## MgCu2 [I4/mmm], +3% uniaxial strain along [100]
WC results
remark: doubtful
energy difference ΔE with respect to the unstrained lattice: -0.092 meV/atom